Calculated properties

We ran PBEsol on aluminum antimonide (Pmmn) (+1.6% (100) biaxial strain, out-of-plane dimension fixed) and found that its DOS near E_F (about ±0.2 eV) is 0.500 states/eV per atom, its Fermi-surface average of v_F is 7.290 10⁵ m/s, its total energy per atom referenced to zero strain is 5.391 meV atom⁻¹ and its avg. in-plane stress (+ = tension) is 2.084 GPa.
When CoPd (P3m1) (+2% biaxial strain in the (11-20) plane) is calculated with RPBE, the DOS near E_F (about ±0.2 eV) is 1.187 states/eV per atom, the spin polarisation in the vicinity of the Fermi level is -65.63 % and the maximum atom-resolved spin moment is 2.025 Bohr magnetons. As measured, unstrained CoPd (phase not stated) has an ordered moment of 1.97 μB (for Co, neutron diffraction).
We ran PW91 on WNiAl3 (I4mm) and found that its DOS near E_F (about ±0.2 eV) is 0.643 states/eV per atom.
We ran WC on Li4NiPdAs4 (C2/m) (+1% (001) biaxial strain) and found that its DOS near E_F (about ±0.2 eV) is 0.200 states/eV per atom.
When Ni2Cu3 (C2/m) (+2% (001) biaxial strain) is calculated with revPBE (remark: doubtful), the DOS near E_F (about ±0.2 eV) is 0.776 states/eV per atom.
We ran LDA (VWN) on WTaS2Se2 (P-6m2) and found that its DOS near E_F (about ±0.2 eV) is 0.464 states/eV per atom.
When an atomically thin sheet of ZrWS2Se2 is calculated with PBE (remark: doubtful), the DOS near E_F (about ±0.2 eV) is 0.494 states/eV per atom.
When GaBNP (P3m1) (P = 4 GPa) is calculated with rev-vdW-DF2, the DOS near E_F (about ±0.2 eV) is 0.161 states/eV per atom and the Fermi-surface average of v_F is 11.82 10⁵ m/s.